Relaxed structures from a DFT study of these cases, among others:
- the reaction ZrBr3* + F* + HBr(g) → ZrBr4* + HF(g) at a top Zr atom (originally bonded to 6 F) on β-ZrF4(-111)
- the reaction ZrBr4* → Zr vacancy + ZrBr4(g) at a top Zr atom (originally bonded to 6 F) on β-ZrF4(-111)
- the reaction Zr* + 4 F* → Zr vacancy + ZrF4(g) at a top Zr atom (originally bonded to 6 F) on β-ZrF4(-111)
- the reaction Zr* + 4 F* + 4 HBr(g) → Zr vacancy + ZrBr4(g) + 4 HF(g) at a top Zr atom (originally bonded to 6 F) on β-ZrF4(-111)
- the etch reaction ZrF4(s) + 4 HBr(g) → ZrBr4(g) + 4 HF(g) of bulk ZrF4 (C2/c)
- the reaction ZrBr3* + F* + SiBr4(g) → ZrBr4* + SiFBr3(g) at a top Zr atom (originally bonded to 6 F) on β-ZrF4(-111)
- the reaction Zr* + 4 F* + 4 SiBr4(g) → Zr vacancy + ZrBr4(g) + 4 SiFBr3(g) at a top Zr atom (originally bonded to 6 F) on β-ZrF4(-111)
- a top Zr atom (originally bonded to 6 F) carrying 3 Br (the surface has 3 F fewer) on β-ZrF4(-111)

They can include metastable forms and reference structures, such as a clean host or a free molecule. Learned potentials proposed many of the starting structures, and made any amorphous part.

A slab (Br4F104Zr27), relaxed in r2SCAN+rVV10 with the first 40 atoms held:
135
Lattice="12.5928 0 0 -5.6259 14.2797 0 0 0 30" pbc="T T F"
F 6.562 5.092 6
F 6.148 13.282 6.018
F -0.37 8.184 6.238
F 1.135 10.67 6.421
F 6.27 8.835 6.526
F -0.159 4.394 6.559
F 0.443 13.901 6.705
F 3.51 0.959 6.776
F 0.489 1.557 6.794
F 4.364 11.042 6.801
F -3.847 11.376 6.829
F 8.179 2.036 6.931
F 2.119 6.652 6.933
F -2.265 6.295 7.135
F 5.268 2.695 7.272
Zr 12.093 0.12 7.498
Zr 0.02 9.569 7.461
F -1.667 10.677 7.642
F 10.385 1.208 7.726
Zr 5.885 4.556 7.659
F 4.163 5.598 7.713
Zr 5.387 9.849 7.846
Zr 4.942 0.502 7.925
Zr -1.109 5.087 8.024
F 9.955 3.728 8.215
F 3.912 8.376 8.154
F -2.123 13.208 8.306
F -4.617 13.315 8.34
F 6.993 10.913 8.529
F 7.528 3.866 8.616
F 1.436 8.527 8.563
Zr -3.421 11.593 8.655
F 5.202 13.104 8.728
Zr 8.681 2.07 8.759
F 0.542 6.084 8.799
Zr 2.582 6.747 8.757
F -1.248 8.412 8.835
F 6.688 1.378 8.873
F 6.454 6.139 8.859
F 0.396 10.797 9.154
F 6.298 8.587 9.306
F 8.795 0.073 9.42
F -0.084 1.065 9.441
F -3.417 9.614 9.385
F 0.062 13.391 9.433
F 3.96 1.625 9.545
F -0.338 3.69 9.501
F 4.388 10.827 9.532
F 5.021 4.012 9.585
F 2.678 4.806 9.733
F -1.962 6.076 9.772
F 4.334 6.838 10.067
F 8.301 7.268 10.114
F 10.368 2.106 10.163
F -1.773 11.545 10.159
F 2.148 12.117 10.173
Zr -2.423 8.003 10.414
Zr 4.058 12.694 10.367
F 1.683 2.663 10.71
Zr 6.256 7.141 10.704
F -4.268 12.056 10.67
F 7.949 2.631 10.759
Zr 3.668 3.195 10.844
F 1.864 7.249 10.799
Zr 0.14 11.894 10.825
Zr -0.351 2.299 11.039
F -0.499 7.868 11.128
F 5.971 12.681 11.058
F 6.856 5.185 11.179
F 0.782 9.913 11.43
F 5.644 9.003 11.548
F 5.625 2.842 11.636
F 0.286 0.399 11.771
F -2.532 9.405 11.802
F -0.468 13.752 11.78
F -0.726 4.182 11.948
F 3.656 14.058 11.856
F 9.287 4.325 11.973
F 4.005 11.344 12.001
F 3.536 1.642 12.196
F -2.584 6.76 12.165
F 3.122 8.951 12.159
F 3.49 4.552 12.32
F 5.07 6.641 12.397
F 7.455 7.464 12.385
F 10.808 1.866 12.49
Zr 7.352 3.661 12.452
Zr 1.061 8.148 12.482
F -1.007 11.423 12.506
F 1.435 12.067 12.494
Zr 7.513 12.755 12.491
F -3.18 13.627 12.471
F 0.748 2.406 13.06
F -0.138 6.495 13.131
F 6.308 11.145 13.083
Zr 4.74 9.736 13.208
F -3.786 11.235 13.15
F 8.123 1.947 13.287
Zr -1.864 5.187 13.355
F 2.344 6.714 13.383
F 5.566 13.578 13.386
Zr 4.24 0.01 13.514
F -0.724 8.889 13.531
F 5.744 4.312 13.59
F 7.955 5.304 13.731
Zr 9.79 0.691 13.869
F 1.613 9.6 13.946
Zr -2.079 10.413 14.01
F 5.366 1.449 14.058
Zr 4.121 5.855 14.118
F -3.459 8.805 14.052
F 9.915 3.656 14.242
F 6.479 8.933 14.203
F 2.963 13.317 14.223
F 4.163 8.167 14.269
F 0.341 13.323 14.374
Zr 7.834 7.304 14.49
F 3.676 10.88 14.517
F -2.024 12.581 14.465
F 2.746 0.909 14.614
Zr 1.635 11.684 14.562
F 9.849 6.463 14.713
F 11.564 1.467 14.825
F 5.982 6.441 14.876
F -0.209 10.906 14.958
Zr 0.956 1.915 15.065
Br -4.912 13.321 15.176
Br 3.235 3.582 15.266
Br -0.08 4.496 15.33
F 9.2 1.086 15.61
F 3.555 6.378 15.835
F -2.58 10.361 15.821
F 7.921 7.582 16.338
F 1.927 11.884 16.402
Br 0.978 1.797 17.546

A slab (Br4F104Zr27), relaxed in r2SCAN+rVV10 with the first 40 atoms held:
135
Lattice="12.5928 0 0 -5.6259 14.2797 0 0 0 30" pbc="T T F"
F 6.562 5.092 6
F 6.148 13.282 6.018
F -0.37 8.184 6.238
F 1.135 10.67 6.421
F 6.27 8.835 6.526
F -0.159 4.394 6.559
F 0.443 13.901 6.705
F 3.51 0.959 6.776
F 0.489 1.557 6.794
F 4.364 11.042 6.801
F -3.847 11.376 6.829
F 8.179 2.036 6.931
F 2.119 6.652 6.933
F -2.265 6.295 7.135
F 5.268 2.695 7.272
Zr 12.093 0.12 7.498
Zr 0.02 9.569 7.461
F -1.667 10.677 7.642
F 10.385 1.208 7.726
Zr 5.885 4.556 7.659
F 4.163 5.598 7.713
Zr 5.387 9.849 7.846
Zr 4.942 0.502 7.925
Zr -1.109 5.087 8.024
F 9.955 3.728 8.215
F 3.912 8.376 8.154
F -2.123 13.208 8.306
F -4.617 13.315 8.34
F 6.993 10.913 8.529
F 7.528 3.866 8.616
F 1.436 8.527 8.563
Zr -3.421 11.593 8.655
F 5.202 13.104 8.728
Zr 8.681 2.07 8.759
F 0.542 6.084 8.799
Zr 2.582 6.747 8.757
F -1.248 8.412 8.835
F 6.688 1.378 8.873
F 6.454 6.139 8.859
F 0.396 10.797 9.154
F -0.27 3.525 9.305
F 6.295 8.582 9.299
F -3.397 9.624 9.426
F 0.073 13.404 9.421
F 8.819 0.098 9.471
F -0.103 0.958 9.51
F 4.988 4.015 9.547
F 3.87 1.641 9.558
F 4.442 10.854 9.557
F 2.631 4.766 9.655
F -1.941 6.071 9.739
F 4.358 6.817 10.08
F 8.322 7.26 10.11
F 10.318 2.087 10.197
F -1.749 11.562 10.168
F 2.188 12.153 10.179
Zr -2.389 7.982 10.432
Zr 4.11 12.712 10.404
F -4.26 12.129 10.62
Zr 6.286 7.15 10.71
F 7.938 2.674 10.803
Zr 3.632 3.241 10.831
F 1.921 7.26 10.79
Zr 0.173 11.906 10.82
Zr -0.414 2.301 10.97
F 1.575 2.866 11.042
F -0.435 7.983 11.089
F 5.988 12.99 11.148
F 6.814 5.182 11.242
F 0.951 9.955 11.397
F 5.568 2.916 11.583
F -0.951 4.219 11.577
F 5.768 9.035 11.571
F -0.437 13.724 11.783
F -2.529 9.347 11.854
F 3.702 14.101 11.922
F 0.428 0.675 11.994
F 4.088 11.376 11.999
F 3.547 4.749 12.14
F -2.408 6.68 12.103
F 9.209 4.327 12.228
F 3.233 8.962 12.177
F 3.504 1.772 12.3
F 5.122 6.758 12.436
F 7.547 7.377 12.395
F -3.018 13.71 12.36
Zr 7.274 3.638 12.521
Zr 1.125 8.204 12.452
F -0.912 11.304 12.474
F 1.472 12.12 12.506
Zr -4.961 12.858 12.541
F 10.936 1.913 12.621
F 0.039 6.412 12.93
F -3.714 11.223 13.047
F 6.351 11.223 13.077
Zr 4.828 9.749 13.241
F 8.246 2.037 13.346
Zr -1.596 5.128 13.349
F 2.38 6.816 13.425
Zr 4.289 0.081 13.512
F -0.659 8.827 13.532
F 5.644 13.658 13.614
F 5.676 1.445 13.676
F 0.203 3.767 13.65
F 5.493 4.286 13.666
Zr 9.804 0.682 13.894
F 7.726 5.138 13.913
F 1.654 9.639 13.928
Zr -2.071 10.388 13.971
Zr 4.128 5.879 14.074
F -3.429 8.764 14.111
F 6.537 8.933 14.182
F -1.987 12.583 14.336
F -4.626 13.276 14.35
F 2.96 13.348 14.253
F 10.266 3.702 14.416
F 2.757 4.229 14.433
F 4.188 8.198 14.358
F 0.34 13.353 14.431
F 9.762 6.348 14.51
Zr 7.846 7.229 14.494
F 3.709 10.91 14.487
Zr 1.635 11.698 14.562
F 5.954 6.496 14.898
F -0.198 10.898 14.942
Br 3.036 1.272 15.52
Zr 1.194 3.426 15.487
F 9.219 1.106 15.632
Br -0.481 1.516 15.782
F -2.581 10.43 15.78
Br -0.248 5.615 15.853
F 3.639 6.051 15.886
F 7.997 7.487 16.344
F 1.96 11.862 16.401
Br 1.885 3.734 17.85

A slab (Br4F104Zr27), relaxed in r2SCAN+rVV10 with the first 40 atoms held:
135
Lattice="12.5928 0 0 -5.6259 14.2797 0 0 0 30" pbc="T T F"
F 6.562 5.092 6
F 6.148 13.282 6.018
F -0.37 8.184 6.238
F 1.135 10.67 6.421
F 6.27 8.835 6.526
F -0.159 4.394 6.559
F 0.443 13.901 6.705
F 3.51 0.959 6.776
F 0.489 1.557 6.794
F 4.364 11.042 6.801
F -3.847 11.376 6.829
F 8.179 2.036 6.931
F 2.119 6.652 6.933
F -2.265 6.295 7.135
F 5.268 2.695 7.272
Zr 12.093 0.12 7.498
Zr 0.02 9.569 7.461
F -1.667 10.677 7.642
F 10.385 1.208 7.726
Zr 5.885 4.556 7.659
F 4.163 5.598 7.713
Zr 5.387 9.849 7.846
Zr 4.942 0.502 7.925
Zr -1.109 5.087 8.024
F 9.955 3.728 8.215
F 3.912 8.376 8.154
F -2.123 13.208 8.306
F -4.617 13.315 8.34
F 6.993 10.913 8.529
F 7.528 3.866 8.616
F 1.436 8.527 8.563
Zr -3.421 11.593 8.655
F 5.202 13.104 8.728
Zr 8.681 2.07 8.759
F 0.542 6.084 8.799
Zr 2.582 6.747 8.757
F -1.248 8.412 8.835
F 6.688 1.378 8.873
F 6.454 6.139 8.859
F 0.396 10.797 9.154
F 6.252 8.576 9.343
F -0.339 3.613 9.426
F -3.437 9.596 9.365
F 0.06 13.402 9.435
F 8.822 0.105 9.477
F -0.175 0.982 9.509
F 4.975 4.017 9.547
F 4.397 10.832 9.54
F 3.954 1.596 9.552
F 2.615 4.773 9.648
F -1.95 6.106 9.772
F 4.33 6.794 10.085
F 8.279 7.259 10.136
F 10.318 2.126 10.237
F -1.766 11.515 10.156
F 2.157 12.161 10.188
Zr -2.445 8.034 10.374
Zr 4.087 12.686 10.388
F 1.638 2.6 10.644
F -4.255 12.068 10.615
Zr 6.249 7.102 10.733
F 1.87 7.268 10.748
Zr 3.59 3.2 10.784
Zr 0.152 11.896 10.824
F 7.952 2.748 10.854
Zr -0.387 2.284 11.065
F -0.509 8.15 11.075
F 5.965 12.795 11.107
F 6.867 5.142 11.285
F 1.026 9.981 11.36
F 5.54 2.895 11.571
F 5.688 8.939 11.617
F -0.96 4.188 11.734
F -2.642 9.336 11.847
F -0.537 13.658 11.788
F 0.314 0.496 11.923
F 3.653 14.022 11.926
F 4.021 11.317 12.001
F 3.419 4.662 12.138
F -2.55 6.79 12.108
F 3.178 8.916 12.151
F 3.474 1.737 12.252
F 5.066 6.616 12.433
F 7.473 7.342 12.438
Zr 1.101 8.233 12.394
F -3.099 13.686 12.385
F -0.917 11.169 12.451
F 1.413 12.133 12.529
Zr -5.023 12.769 12.54
F 10.842 1.803 12.632
Zr 7.183 3.56 12.577
F 9.275 4.278 12.568
F -0.008 6.348 12.556
F 0.7 2.802 13.02
F -3.765 11.142 13.042
F 6.314 11.092 13.064
F 8.224 1.992 13.329
Zr -1.655 5.376 13.265
Zr 4.743 9.722 13.254
F 2.276 6.786 13.362
Zr 4.209 0.062 13.514
F -0.71 8.711 13.533
F 5.569 13.459 13.529
F 5.644 1.406 13.636
F 5.338 4.198 13.698
Zr 9.791 0.567 13.907
F 1.588 9.63 13.897
F 7.546 5.087 13.95
Zr -2.132 10.314 13.953
Zr 3.986 5.794 14.062
F 9.116 8.645 14.139
F 4.095 8.13 14.316
F 6.446 8.882 14.257
F -2.019 12.512 14.272
F 2.916 13.269 14.315
F -1.293 3.679 14.353
F 2.485 4.235 14.394
F -4.699 13.122 14.364
Zr 7.688 7.186 14.541
F 3.633 10.855 14.519
F 0.268 13.327 14.476
F 9.606 6.196 14.573
Zr 1.547 11.671 14.583
F 5.81 6.445 14.929
F -0.276 10.825 14.942
Zr 0.767 3.301 15.066
Br 2.863 1.285 15.384
Br -0.021 5.93 15.434
F 9.057 1.166 15.551
Br 11.96 1.135 15.668
F -2.674 10.391 15.75
F 3.513 5.971 15.873
F 7.904 7.409 16.389
F 1.864 11.785 16.428
Br 1.293 3.487 17.506

A slab (Br4F104Zr27), relaxed in r2SCAN+rVV10 with the first 40 atoms held:
135
Lattice="12.5928 0 0 -5.6259 14.2797 0 0 0 30" pbc="T T F"
F 6.562 5.092 6
F 6.148 13.282 6.018
F -0.37 8.184 6.238
F 1.135 10.67 6.421
F 6.27 8.835 6.526
F -0.159 4.394 6.559
F 0.443 13.901 6.705
F 3.51 0.959 6.776
F 0.489 1.557 6.794
F 4.364 11.042 6.801
F -3.847 11.376 6.829
F 8.179 2.036 6.931
F 2.119 6.652 6.933
F -2.265 6.295 7.135
F 5.268 2.695 7.272
Zr 12.093 0.12 7.498
Zr 0.02 9.569 7.461
F -1.667 10.677 7.642
F 10.385 1.208 7.726
Zr 5.885 4.556 7.659
F 4.163 5.598 7.713
Zr 5.387 9.849 7.846
Zr 4.942 0.502 7.925
Zr -1.109 5.087 8.024
F 9.955 3.728 8.215
F 3.912 8.376 8.154
F -2.123 13.208 8.306
F -4.617 13.315 8.34
F 6.993 10.913 8.529
F 7.528 3.866 8.616
F 1.436 8.527 8.563
Zr -3.421 11.593 8.655
F 5.202 13.104 8.728
Zr 8.681 2.07 8.759
F 0.542 6.084 8.799
Zr 2.582 6.747 8.757
F -1.248 8.412 8.835
F 6.688 1.378 8.873
F 6.454 6.139 8.859
F 0.396 10.797 9.154
F 6.312 8.594 9.295
F 8.805 0.072 9.441
F -0.111 1.13 9.402
F -3.414 9.622 9.382
F 0.07 13.359 9.395
F 3.955 1.611 9.55
F -0.384 3.718 9.548
F 4.39 10.824 9.543
F 5.009 4.01 9.578
F 2.678 4.82 9.739
F -1.977 6.085 9.764
F 4.339 6.851 10.053
F 8.311 7.284 10.107
F -1.772 11.55 10.169
F 2.153 12.118 10.214
F 10.351 2.083 10.252
Zr -2.417 8.009 10.426
Zr 4.074 12.684 10.364
F 1.669 2.693 10.724
F 7.953 2.68 10.704
Zr 6.266 7.142 10.686
F -4.287 12.075 10.708
F 1.877 7.278 10.794
Zr 0.143 11.89 10.83
Zr 3.668 3.177 10.852
Zr -0.364 2.3 11.069
F 6.928 5.203 11.14
F -0.502 7.809 11.134
F 5.967 12.76 11.078
F 0.693 9.896 11.44
F 5.612 8.991 11.524
F 0.38 0.42 11.64
F 5.638 2.864 11.613
F -0.285 13.783 11.741
F -2.539 9.451 11.789
F 3.634 14.034 11.878
F -0.692 4.164 12.013
F 9.353 4.292 12.01
F 4.037 11.363 12.02
F 3.55 1.642 12.214
F -2.582 6.756 12.176
F 3.084 9.022 12.187
F 3.494 4.548 12.32
Zr 7.37 3.684 12.419
F 5.103 6.59 12.351
F 7.449 7.5 12.375
F -3.024 13.573 12.381
Zr 1.054 8.134 12.485
F -1.054 11.555 12.546
F 1.43 11.942 12.535
Zr -5.053 12.858 12.514
F 10.897 1.779 12.644
F 8.195 1.978 13.126
F 0.78 2.347 13.082
F 6.336 11.181 13.067
F -0.141 6.522 13.199
Zr 4.78 9.752 13.197
F 2.355 6.697 13.335
F -3.841 11.357 13.327
Zr -1.846 5.189 13.399
F 5.621 13.541 13.444
F -0.761 8.926 13.495
Zr -1.289 14.18 13.48
F 5.788 4.324 13.564
F 7.989 5.337 13.695
Zr 9.653 0.572 13.853
F 5.502 1.353 13.906
F -3.476 8.835 14.014
F 1.576 9.491 14.025
Zr -2.096 10.437 14.036
Zr 4.139 5.855 14.082
F 4.215 8.114 14.182
F 6.493 8.964 14.209
F 3.059 13.075 14.198
F -4.736 14.098 14.177
F 9.922 3.728 14.352
F 0.394 13.235 14.403
Zr 7.849 7.317 14.477
F 3.67 10.73 14.577
Zr 1.641 11.561 14.603
F -2.038 12.572 14.564
F 3.004 0.795 14.733
F 9.869 6.498 14.732
F 6.001 6.442 14.859
Zr 1.217 1.826 15.024
F -0.233 10.858 14.992
Br 3.415 3.527 15.22
Br 0.093 4.414 15.277
F 8.562 0.991 15.35
Br 11.332 1.199 15.839
F 3.516 6.368 15.784
F -2.59 10.301 15.844
F 7.923 7.61 16.323
F 1.931 11.79 16.44
Br 1.643 1.525 17.482
